Simulation summary

| compound | space group | case | functional | remark | result |
|---|---|---|---|---|---|
| monoclinic GaCo4CaSrB3 | C2 | - | r²SCAN | - | formation energy per atom -0.17 eV per atom |
| hafnium tungsten silicide HfWSi | - | (100) thin film, thickness ~10 Å, Ti replacing the outermost Hf atoms | GGA-PBEsol | - | D(E) averaged from about 0.2 eV below to about 0.2 eV above E_F 0.711 states/eV per atom |
| MgRuGa2 | P21/c | - | GGA-PBEsol | - | D(E) averaged from about 0.4 eV below to about 0.4 eV above E_F 0.425 states/eV per atom |
| Co2Al5 | P63/mmc | Mo substituting for Al (next to 6 Al and 6 Co), 1 in 20 | TM | doubtful: it includes the strain energy of another functional's geometry | energy of substitution 1.62 eV |
| tetragonal Pt2ZnGa2 intermetallic | P4/mbm | (100) facet, film 13.9 angstroms in thickness | HSE | - | E_vac − E_F 4.91 eV |
| trigonal calcium cadmium phosphide CaCd2P2 | P-3m1 | S_P, doped with 8.33% sulfur | r²SCAN | - | a 4.321 angstrom; c 6.993 angstrom; average bond length at the dopant site (7 nearest neighbors) 2.894 angstrom; atomic volume change ΔΩ/Ω_0 0.602 % |
| monoclinic barium strontium tantalum oxide Ba2SrTaO6 | C2/m | - | GGA-PBEsol | - | formation energy per atom -2.81 eV per atom |
| hexagonal strontium nickel oxide SrNiO3 | P63mc | (10-10) facet, film 4.6 angstroms in thickness | HSE | - | calculated band-gap energy 3.26 eV |